Computed values

InAl4N5 [Imm2], -2% biaxial strain in the (001) plane; GGA-PBEsol; strain energy per atom 7.442 meV atom⁻¹; half-trace of the in-plane stress tensor (compression negative) -5.320 GPa
Mg2BeHgZn2Te6 [C2], +6.75% shear strain between [100] and [010]; r²SCAN; strain energy per atom 10.78 meV atom⁻¹; shear stress 1.704 GPa
ordered Cd0.25Zn0.75Se [P-4m2], biaxially strained by +1.5% in the (110) plane, cell otherwise fixed; MS-PBEl; strain energy per atom 5.376 meV atom⁻¹; half-trace of the in-plane stress tensor (compression negative) 2.061 GPa
CsPbBr3 [I4/mcm], under biaxial strain of +1.6% in the (110) plane; GGA-PBEsol; strain energy per atom 3.010 meV atom⁻¹; half-trace of the in-plane stress tensor (compression negative) 0.746 GPa
Ba2ScO3F [P4/nmm], uniaxial strain ε = -2.4% along [001]; r²SCAN; strain energy per atom 3.367 meV atom⁻¹; uniaxial stress σ (positive in tension) -2.768 GPa
ordered Ba0.5Sr0.5SnN2 [I-4], uniaxial strain ε = -1% along [110]; r²SCAN+rVV10; strain energy per atom 0.201 meV atom⁻¹; uniaxial stress σ (positive in tension) -0.363 GPa
orthorhombic AgAlO2, uniaxial strain ε = +1.5% along [001]; mBEEF; strain energy per atom 1.531 meV atom⁻¹; uniaxial stress σ (positive in tension) 1.579 GPa
NiAs-type MgTe [P63/mmc], under biaxial strain of +3% in the (11-20) plane; DFT-LDA; strain energy per atom 12.99 meV atom⁻¹; half-trace of the in-plane stress tensor (compression negative) 2.643 GPa
α-Al4SiC4, uniaxial strain ε = +1.5% along [11-20]; DFT-LDA; strain energy per atom 2.516 meV atom⁻¹; uniaxial stress σ (positive in tension) 4.919 GPa
ZrO2 [P42/nmc], +1% biaxial strain in the (100) plane; WC; strain energy per atom 1.817 meV atom⁻¹; half-trace of the in-plane stress tensor (compression negative) 2.798 GPa
TaRuAs [F-43m], under biaxial strain of +3% in the (111) plane; r²SCAN; strain energy per atom 30.31 meV atom⁻¹; half-trace of the in-plane stress tensor (compression negative) 9.031 GPa
Sn3ZnO4 [Amm2], biaxially strained by -3% in the (001) plane, cell otherwise fixed; MACE-MPA-0+D3(BJ) (machine-learned potential); strain energy per atom 16.03 meV atom⁻¹; half-trace of the in-plane stress tensor (compression negative) -5.041 GPa